crystal	case	functional	remark	result
clean Ru(0001) surface	reaction Ru(tmm)(CO)3 → Ru(tmm)(CO)2* + CO* (Ru(tmm)(CO)3 = tricarbonyl(trimethylenemethane)ruthenium) at a full inhibitor layer of thiophene (bound by thiophene → C4H4S*; 2.5 per nm²), 1.57 nm² of surface per supercell	r2SCAN+rVV10	not checked against measurements	reaction energy to the adsorbed products, relative to the separated reactants -1.64 eV
polar orthorhombic (Pca21) HfO2 with Zr on 25% of the cation sites	stress-free, one quasi-random Hf24Zr8O64 cell, single domain, axis 1 the long one and 3 along the polarization as counted from fluorite	HSE06	not checked against measurements	piezoelectric strain constant d33 -1.7 pm/V; piezoelectric strain constant d31 -3.8 pm/V; piezoelectric strain constant d32 -1.7 pm/V; piezoelectric strain constant d15 -3.4 pm/V; piezoelectric strain constant d24 5.8 pm/V; clamped-film piezoelectric coefficient d33,f along c -3.21 pm/V